Relaxed structures from a DFT study of a Si vacancy near the interface of SiO2 on Si(111)

They can include metastable forms and reference structures, such as a clean host or a free molecule. Learned potentials proposed many of the starting structures, and made any amorphous part.

A periodic cell (H12O170Si363, charge +2), relaxed in HSE06:
545
Lattice="11.5491 13.3358 0 -11.5491 13.3358 0 -0.2515 0.7446 30.4363" pbc="T T T"
Si -2.005 3.632 0.557
Si -2.015 16.889 0.573
Si -0.091 0.283 0.694
Si 1.949 3.455 0.748
Si 0.015 6.91 0.73
Si 3.74 6.926 0.731
Si 1.868 10.232 0.72
Si -5.937 10.331 0.688
Si 5.64 10.311 0.686
Si -1.853 10.462 0.651
Si -3.925 13.575 0.662
Si 7.628 13.556 0.656
Si 0.021 20.204 0.726
Si 3.711 20.198 0.73
Si -1.94 23.587 0.672
Si 1.864 23.602 0.723
Si -7.755 13.728 0.796
Si 3.857 13.751 0.809
Si 1.833 16.596 0.779
Si -5.92 16.955 0.831
Si 5.689 16.977 0.824
Si -3.921 20.152 0.843
Si -3.9 6.936 0.86
O -0.6 13.884 1.137
Si 7.624 9.139 1.35
Si -3.882 9.287 1.348
Si -0.094 2.509 1.445
Si -9.684 12.51 1.448
Si -3.954 15.823 1.405
Si 7.647 15.812 1.407
Si 1.884 5.726 1.49
Si -1.943 5.817 1.493
Si -7.797 9.111 1.507
Si -0.066 9.159 1.494
Si -5.855 12.516 1.518
Si 9.558 12.464 1.479
Si -1.849 12.764 1.483
Si -0.258 15.525 1.464
Si 1.835 18.94 1.486
Si -1.925 19.091 1.485
Si -0.039 22.45 1.49
Si 3.806 9.143 1.554
Si 5.721 12.479 1.552
Si -5.893 19.166 1.592
Si 5.679 19.201 1.583
Si 2.229 12.314 1.655
Si -7.747 15.837 1.774
Si 3.826 15.863 1.755
Si -3.918 9.177 3.747
Si -0.072 2.493 3.822
Si -1.957 5.804 3.846
Si -0.061 9.141 3.846
Si 7.628 9.148 3.753
Si -9.691 12.494 3.818
Si -1.983 12.508 3.832
Si 9.563 12.479 3.833
Si -3.906 15.805 3.799
Si -0.099 15.792 3.834
Si 7.657 15.811 3.794
Si -1.963 19.122 3.84
Si 1.864 19.089 3.845
Si -0.065 22.468 3.838
Si 1.873 5.771 3.853
Si -7.77 9.142 3.852
Si 3.786 9.134 3.893
Si -5.85 12.498 3.867
Si 1.874 12.481 3.938
Si 5.718 12.493 3.898
Si -5.865 19.152 3.921
Si 5.69 19.162 3.912
Si 3.805 15.814 4.048
Si -7.759 15.821 4.059
Si -3.903 4.701 4.603
Si -2.011 8.045 4.594
Si 1.853 8.007 4.623
Si 5.733 8.047 4.648
Si -5.825 8.066 4.623
Si 7.651 11.349 4.616
Si -7.778 11.373 4.631
Si -3.911 11.373 4.598
Si -0.082 11.359 4.633
Si 9.565 14.703 4.616
Si -3.906 18.028 4.607
Si -0.06 18.01 4.642
Si 1.858 21.338 4.603
Si -2.003 21.365 4.593
Si -0.058 24.7 4.608
Si -0.056 4.693 4.654
Si 3.779 4.718 4.736
Si 3.824 11.347 4.692
Si -9.723 14.694 4.668
Si -5.805 14.7 4.684
Si -2.007 14.705 4.666
Si 1.835 14.714 4.684
Si 5.76 14.705 4.686
Si 3.784 18.055 4.72
Si -3.904 4.706 6.962
Si -0.06 4.7 7.001
Si -1.998 8.042 6.967
Si 1.858 8.024 6.977
Si 5.72 8.047 7.002
Si -5.827 8.056 6.981
Si -7.774 11.371 6.99
Si -3.908 11.368 6.965
Si -0.072 11.371 6.989
Si 3.783 11.369 7.044
Si 7.643 11.355 6.977
Si -9.715 14.692 7.022
Si -5.821 14.695 7.025
Si -2.004 14.706 7.014
Si 1.839 14.693 7.038
Si 5.736 14.696 7.029
Si 9.559 14.702 6.977
Si -3.909 18.039 6.967
Si -0.063 18.023 6.994
Si 3.786 18.044 7.048
Si -1.999 21.367 6.965
Si 1.86 21.353 6.958
Si -0.069 24.702 6.966
Si 3.781 4.711 7.059
Si 1.846 23.576 7.745
Si -0.088 0.24 7.79
Si -1.992 3.591 7.756
Si 1.852 3.585 7.795
Si -3.916 6.928 7.768
Si -0.07 6.93 7.762
Si 3.788 6.94 7.784
Si 1.842 10.243 7.766
Si -5.836 10.273 7.768
Si -1.993 10.258 7.773
Si 5.725 10.261 7.793
Si -7.768 13.593 7.787
Si -3.911 13.572 7.791
Si -0.09 13.582 7.801
Si 3.789 13.601 7.802
Si 7.653 13.572 7.777
Si -5.822 16.928 7.77
Si -1.996 16.932 7.77
Si 1.856 16.925 7.795
Si 5.733 16.931 7.767
Si -3.914 20.257 7.777
Si -0.065 20.257 7.751
Si 3.793 20.277 7.769
Si -1.982 23.586 7.768
Si -1.994 3.598 10.103
Si 1.854 3.59 10.139
Si -3.92 6.932 10.134
Si -0.059 6.933 10.121
Si 3.785 6.93 10.128
Si 1.833 10.24 10.118
Si -5.839 10.269 10.126
Si -1.99 10.264 10.138
Si 5.713 10.266 10.147
Si -3.918 13.573 10.137
Si 7.637 13.574 10.127
Si 11.455 13.576 10.146
Si -5.815 16.928 10.112
Si -1.995 16.937 10.114
Si 1.855 16.927 10.14
Si 5.736 16.93 10.11
Si -3.92 20.264 10.142
Si -0.057 20.264 10.112
Si 3.788 20.265 10.116
Si -1.986 23.596 10.133
Si 1.835 23.573 10.1
Si -7.769 13.596 10.152
Si -0.094 13.579 10.156
Si 3.783 13.599 10.165
Si -0.085 2.478 10.886
Si -1.981 5.825 10.885
Si 1.867 5.814 10.913
Si -7.776 9.154 10.873
Si -3.912 9.161 10.917
Si 3.772 9.153 10.884
Si -9.707 12.453 10.88
Si -5.842 12.48 10.939
Si 1.843 12.458 10.89
Si 5.714 12.483 10.94
Si -7.745 15.845 10.889
Si -3.9 15.798 10.892
Si -0.084 15.818 10.891
Si 7.652 15.798 10.886
Si 3.807 15.85 10.894
Si -5.851 19.139 10.912
Si 5.7 19.141 10.908
Si -1.978 19.163 10.89
Si 1.87 19.152 10.909
Si -3.905 22.494 10.922
Si -0.08 22.471 10.941
Si -0.085 9.138 10.951
Si -2.018 12.474 10.968
Si 9.534 12.471 10.962
Si -0.082 2.482 13.226
Si -1.966 5.831 13.231
Si 3.762 9.152 13.22
Si -9.718 12.439 13.225
Si 1.831 12.443 13.233
Si -3.887 15.795 13.237
Si -0.081 15.821 13.231
Si 7.663 15.795 13.232
Si -7.731 15.874 13.234
Si 3.819 15.877 13.238
Si -1.965 19.169 13.234
Si 3.763 22.487 13.213
Si 1.877 5.815 13.273
Si -0.1 9.131 13.327
Si -3.91 9.165 13.277
Si -5.846 12.483 13.302
Si -2.045 12.484 13.339
Si 5.706 12.486 13.303
Si 9.505 12.483 13.334
Si -5.86 19.129 13.27
Si 5.69 19.13 13.266
Si 1.878 19.151 13.27
Si -3.907 22.501 13.281
Si -0.098 22.464 13.319
Si -9.661 14.703 13.832
Si 1.889 14.707 13.839
Si -3.883 4.694 13.929
Si -5.853 8.043 13.941
Si 5.697 8.042 13.94
Si -3.883 18.03 13.93
Si -0.053 4.7 14.017
Si -7.783 11.354 14.023
Si 3.768 11.357 14.024
Si -5.831 14.736 14.021
Si 5.719 14.739 14.022
Si -0.053 18.039 14.019
Si 1.868 21.369 14.046
Si -2.037 8.011 14.132
Si 1.866 8.033 14.051
Si -0.117 11.371 14.07
Si -1.974 14.722 14.114
Si 9.574 14.72 14.11
Si -2.034 21.348 14.134
Si -0.116 24.704 14.062
Si -3.96 11.353 14.184
Si 7.591 11.354 14.184
Si -7.779 18.062 14.178
Si 3.772 18.065 14.177
Si -9.623 14.681 16.113
Si 1.928 14.685 16.121
Si -3.861 17.995 16.242
Si 7.689 17.995 16.242
Si -5.86 8.042 16.255
Si 5.688 8.043 16.253
Si -0.023 4.71 16.363
Si 1.874 8.038 16.403
Si -7.817 11.342 16.368
Si 3.732 11.345 16.368
Si -0.178 11.367 16.426
Si -5.837 14.747 16.363
Si 5.713 14.75 16.364
Si -0.026 18.051 16.365
Si 1.875 21.372 16.399
Si -0.178 24.699 16.419
Si -2.077 7.948 16.527
Si -1.946 14.746 16.505
Si 9.601 14.744 16.5
Si -2.076 21.287 16.529
Si -4.008 11.332 16.602
Si 7.541 11.336 16.601
Si -7.781 18.071 16.619
Si 3.77 18.075 16.619
Si -7.753 13.583 17.021
Si 3.798 13.585 17.023
Si 1.815 3.451 17.14
Si -4.103 6.791 17.148
Si 1.761 10.276 17.094
Si -11.482 13.625 17.051
Si 0.07 13.629 17.061
Si 1.813 16.796 17.139
Si -5.753 16.979 17.146
Si 5.797 16.982 17.149
Si -4.104 20.129 17.145
Si 1.761 23.609 17.091
Si -1.935 3.679 17.229
Si -0.043 6.924 17.163
Si -3.94 13.643 17.163
Si 7.608 13.646 17.167
Si -1.937 17.017 17.232
Si -0.042 20.264 17.168
Si 3.85 7.054 17.295
Si -5.995 10.154 17.268
Si -2.063 10.169 17.302
Si 5.555 10.157 17.263
Si 3.85 20.391 17.297
Si -2.064 23.509 17.3
H -7.809 13.62 18.5
H 3.745 13.618 18.502
O -11.009 13.799 18.63
O 0.547 13.81 18.642
O 1.526 2.997 18.717
O -4.642 6.47 18.699
O 1.639 10.311 18.727
O 1.517 16.351 18.72
O -4.649 19.809 18.693
O 1.641 23.632 18.722
O -4.118 13.861 18.789
O 7.425 13.867 18.792
O -5.415 17.217 18.753
O 6.13 17.22 18.757
O -1.821 3.912 18.867
O 4.135 7.448 18.897
O -6.301 9.846 18.881
O 5.243 9.853 18.876
O -1.826 17.248 18.872
O 4.134 20.781 18.899
O -2.008 23.316 18.949
O -2.006 9.969 18.951
Si 0.17 6.817 19.491
Si -10.354 14.972 19.533
Si 1.201 14.99 19.534
Si 0.173 20.153 19.498
Si -4.999 18.517 19.633
Si 6.56 18.514 19.64
Si -7.009 8.726 19.844
Si 4.539 8.731 19.839
H 1.215 5.838 19.866
H 1.215 19.169 19.869
O -1.287 6.269 20.04
O -1.284 19.601 20.049
O 0.607 8.279 20.102
Si 1.617 9.553 20.142
O -3.561 11.69 20.113
O 7.97 11.693 20.112
O 0.613 21.61 20.115
Si 1.618 22.892 20.145
Si -2.028 4.823 20.201
Si -3.52 13.296 20.158
Si 8.032 13.298 20.157
Si -2.04 18.164 20.2
O 9.546 13.798 20.335
O -9.013 14.43 20.252
O 2.556 14.474 20.251
Si -2.648 10.387 20.37
O -2.012 13.821 20.35
O -3.63 18.261 20.449
Si -2.648 23.736 20.369
O -3.62 4.914 20.452
O 3.144 9.193 20.512
O 3.147 22.528 20.516
O 0.133 1.91 20.712
O 0.145 15.251 20.726
O -6.25 18.713 20.657
O 5.315 18.713 20.673
O -3.565 9.246 21.041
O -3.566 22.592 21.037
O -6.015 8.483 21.127
O 5.531 8.499 21.122
O 1.122 10.63 21.235
O 1.117 23.974 21.224
O -1.495 10.708 21.437
O -4.351 13.825 21.402
O 7.214 13.842 21.407
Si -0.898 14.236 21.426
Si 10.647 14.23 21.424
O -1.496 24.06 21.431
O -1.423 4.156 21.523
O -6.795 14.726 21.536
O 4.782 14.76 21.547
O -1.458 17.489 21.534
Si -8.392 14.798 21.685
Si 3.188 14.829 21.679
O -0.149 12.896 21.92
O -0.145 26.236 21.927
Si -4.835 9.148 22.037
Si 6.711 9.167 22.029
Si -0.117 11.285 22.004
Si -0.115 24.626 22.012
O -8.85 16.29 22.128
O 2.722 16.305 22.163
Si -6.38 18.843 22.262
Si 5.195 18.842 22.279
Si -5.536 14.207 22.382
Si 6.041 14.229 22.396
O 1.377 6.81 22.585
O -5.245 10.605 22.61
O 6.3 10.622 22.611
O 10.024 15.107 22.641
O 1.386 20.106 22.599
O -4.907 6.077 22.687
O -1.494 15.108 22.668
O -4.934 19.421 22.67
O 3.925 6.438 22.752
O -8.903 13.771 22.837
O 2.67 13.79 22.823
O 3.944 19.762 22.776
Si -1.125 3.336 22.864
Si -1.125 16.685 22.868
H 0.619 20.56 22.947
H 0.556 7.138 22.952
O -6.457 17.434 23.054
O 5.123 17.433 23.071
O 0.415 16.82 23.248
O 0.411 3.44 23.258
O -5.977 12.961 23.276
O 5.576 12.981 23.279
O -4.424 8.391 23.431
O -4.983 15.325 23.392
O 6.589 15.334 23.422
O -4.433 21.74 23.419
Si 1.976 3.383 23.518
Si 1.975 16.741 23.529
O 0.01 24.181 23.547
Si 2.539 6.33 23.603
O 0.008 10.874 23.557
Si 2.557 19.669 23.625
Si -5.521 11.554 23.876
Si 6.039 11.574 23.878
Si -4.51 6.887 24.006
Si -4.535 20.236 23.984
O -1.884 3.989 24.119
O 2.442 4.8 24.072
Si -5.593 16.605 24.127
O 2.46 18.136 24.116
Si 5.985 16.618 24.157
O -1.857 17.316 24.158
Si -9.28 14.036 24.395
Si 2.26 14.033 24.362
O -3.12 6.316 24.638
O 0.726 13.587 24.597
O -9.207 15.624 24.648
O -3.137 19.658 24.602
O -10.796 13.589 24.667
O 2.256 15.618 24.678
O -6.735 11.045 24.804
O 4.813 11.075 24.803
H -1.747 13.034 24.79
O -4.353 17.397 24.762
O 7.205 17.396 24.841
O -4.229 11.75 24.856
O 7.322 11.763 24.863
H 9.854 13.116 24.898
O 2.36 7.138 25.009
Si 0.724 10.557 24.952
O 2.297 10.864 24.972
Si -2.944 18.097 25.026
O -5.754 19.994 25.043
O 2.365 20.491 25.016
Si 0.709 23.921 24.963
O 2.292 24.204 24.967
Si -2.909 4.75 25.069
O 5.817 19.97 25.063
O 0.565 9.007 25.289
O -8.243 13.242 25.345
O 0.564 22.359 25.299
O 3.255 13.248 25.354
O -6.531 16.205 25.378
O 4.993 16.223 25.378
Si -0.47 12.992 25.485
Si -8.009 11.661 25.582
Si 3.541 11.667 25.588
Si -0.434 26.404 25.633
O 0.006 11.551 26.031
O -0.002 24.886 26.045
Si 1.461 7.923 26.089
Si 1.456 21.278 26.092
Si -4.032 11.958 26.448
Si 7.534 11.981 26.454
O -2.453 4.641 26.618
O -2.548 17.982 26.603
Si 5.731 19.643 26.646
Si -5.822 19.651 26.624
O -0.602 14.039 26.783
O -2.609 11.314 26.894
O 8.927 11.294 26.909
O -4.046 13.525 26.85
O 7.51 13.545 26.855
Si -6.427 16.629 26.93
Si 5.103 16.617 26.936
O 0.332 7.135 26.964
O 10.989 13.977 26.952
O -5.74 18.092 27.016
O 0.333 20.457 26.953
O 5.778 18.08 27.063
O -4.535 7.092 27.193
O 2.451 8.595 27.184
O -7.784 11.456 27.176
O 3.76 11.479 27.183
O -4.525 20.424 27.153
O 2.442 21.928 27.202
O 4.355 6.824 27.27
O -5.189 11.218 27.261
O 6.358 11.262 27.269
O 4.348 20.164 27.255
Si 0.13 15.259 27.403
O -0.569 16.627 27.646
O 3.637 16.636 27.629
O -7.861 16.657 27.636
O 5.929 15.49 27.726
O -5.51 15.563 27.717
O -0.603 3.155 27.814
O -0.905 9.398 27.8
O -2.906 15.648 27.794
O 8.499 15.744 27.833
O -0.923 22.701 27.798
Si -2.115 3.71 27.898
O -9.956 15.132 27.927
O 1.584 15.068 27.903
Si -2.174 17.067 27.86
Si -0.004 1.667 28.045
Si 3.743 8.099 28.02
O 4.863 9.25 28.03
Si -6.545 10.838 28.014
Si 5.011 10.851 28.006
Si -4.197 14.685 27.957
Si 7.309 14.695 27.967
Si 3.728 21.419 28.036
O -2.092 7.086 28.078
Si -0.648 7.804 28.072
O -6.704 9.238 28.091
Si -2.212 10.311 28.101
O -2.09 20.379 28.074
Si -0.65 21.115 28.068
Si -2.232 23.613 28.1
Si -3.577 7.675 28.314
O -3.45 9.287 28.316
Si -3.579 20.974 28.298
O -3.47 22.582 28.301
Si 2.73 15.945 28.738
Si -8.833 15.976 28.715
O -2.318 4.44 29.335
O -2.273 17.7 29.328
O -1.998 11.2 29.435
O -0.425 1.083 29.49
O -0.005 7.631 29.536
O 3.365 7.709 29.531
O -6.46 11.383 29.523
O 5.067 11.359 29.531
O -4.196 14.102 29.456
O 7.29 14.084 29.461
O -0.007 20.923 29.53
O 3.344 20.964 29.526
O -2.052 24.448 29.467
O 2.011 3.818 29.599
O 3.477 14.822 29.623
O -8.018 14.91 29.635
O 1.915 17.038 29.598
O -4.249 7.268 29.706
H 1.696 11.075 29.673
O -4.256 20.527 29.677
H 1.619 24.314 29.668
H -6.315 17.714 29.787
H 5.264 17.715 29.782
